1. C at the coincidence boundary between Mo (110) and Ti (0001), areal solute density 1/1.05 nm⁻², commensurate 15:14 surface cells, θ = 0.4°, ε(Ti) = 1.4%, -0.6%: RPBE (remark: the same calculation in r2SCAN missed its lab check; an idealized interface, with no sites tried inside the Ti; the partner has distorted; the host has moments that may be an artifact) Rice-Wang change in the work of separation per solute atom (negative if embrittling) (solute on the Mo fracture surface) 0.99 eV
2. HCl/InP(110) (2.0 molecules nm⁻² adsorbed on the clean surface), 1.47 nm² slab cell: r2SCAN+rVV10 (remark: this method missed its lab check on level shifts) shift of the vacuum level from the unmodified surface (against the potential deep in the slab) 0.73 eV
3. N₂H₄ on O-precovered W(110) (half monolayer, threefold hollows, 2×1 periodicity), adsorbed as the whole molecule, 0.88 per square nanometre: r2SCAN+rVV10 shortest bond from adsorbate N to surface W 2.29 Å, largest change in N-N bond length on adsorption 0.029 Å, largest change in N-H bond length on adsorption 0.011 Å
4. a-In-Zn-O (cation ratio In:Zn = 1:3), O atom (bonded to 3 In and 1 Zn; 3.62 Å from the defect) at an O vacancy (charge 0; the missing O was bonded to 1 In and 3 Zn; nearest metals Zn at 1.7 Å, Zn at 1.9 Å, In at 2.2 Å, Zn at 2.4 Å and Zn at 3.1 Å): DFT-r2SCAN (remark: not checked against measurements; a learned potential made the glass; it may ionize in a larger cell; with the core hole its sign may differ) initial-state O 1s binding-energy shift (relative to its element's mean in the defect-free film) 0.24 eV, initial-state O 1s binding-energy shift (relative to the same atom without the defect) -0.06 eV